First-principles data

Rb₃Bi in No. 225 (external pressure of 2 GPa) was studied in DFT (PBE), where its hole effective mass (harmonic mean over directions) equals 0.742 m0.

Within DFT (r2SCAN), ZrTaB₂ in No. 123 (cell parameters taken from ZrTaC₂) is found to have a N(E) within ~0.2 eV of E_F of 0.273 states/eV per atom and a Fermi-surface average of v_F of 8.703 10⁵ m/s.

Re₃B in No. 63 (external pressure of 9 GPa) was studied in AM05, where its N(E) within ~0.2 eV of E_F equals 0.534 states/eV per atom.

wurtzite CdS was studied in DFT (PBE), where its hole effective mass (harmonic mean over directions) equals 0.329 m0. Measurements on it find a hole mass of 0.8 m_e (300 K).

Pd3Pb2S2 in R-3m (-2% uniaxial strain along [11-20]) was studied in PET-MAD-S 1.6 (machine-learned potential), where its mean atomic volume equals 20.7 Å³ per atom.

PbSnTe₂ in No. 123 (uniaxially strained by -0.75% along [100]) was studied in PET-MAD-S 1.6 (machine-learned potential), where its mean atomic volume equals 33.8 Å³ per atom.

LuNi₂B₂C in No. 139 (uniaxially strained by +0.75% along [110]) was studied in DFT (PBEsol), where its mean atomic volume equals 10.3 Å³ per atom.

Tl₃VSe₄ in No. 217 (under biaxial strain of -3% in the (001) plane) was studied in PET-MAD-S 1.6 (machine-learned potential), where its mean atomic volume equals 28.9 Å³ per atom.

Within DFT (r2SCAN), K₂BiNbO₆ in No. 225 (remark: doubtful) is found to have a hole effective mass (harmonic mean over directions) of 1.509 m0.

Within PET-OMat-S (machine-learned potential), Ag5CuSn2 in P21/m (+1.2% uniaxial strain along [001]) is found to have an energy relative to the unstrained structure of 0.097 meV/atom and a stress along the uniaxial loading direction (positive for tension) of 0.293 GPa.

Within DFT (PBE), IrRh3 in P-6m2 is found to have a DOS(E_F) of 1.286 states/eV per atom.

Within PET-MAD-S 1.6 (machine-learned potential), ZnPbSSe in No. 160 is found to have a C11 of 74.55 GPa, a C12 of 43.63 GPa, a C13 of 5.00 GPa, a C33 of 17.72 GPa and a C44 of -2.46 GPa.